DFT results

Q: What does GGA-PBEsol give for ordered AlP₀.₈Sb₀.₂ (I4̄) (-3% equibiaxial strain in (001))?
A: The elastic strain energy is 15.17 meV atom⁻¹ and the mean biaxial stress (tension positive) is -3.778 GPa.

Q: What does r²SCAN give for PdAl (P213) (+2% biaxial strain in the (001) plane) (remark: without LO-TO splitting)?
A: The highest phonon wavenumber at q = 0 (without LO–TO splitting) is 334 cm-1.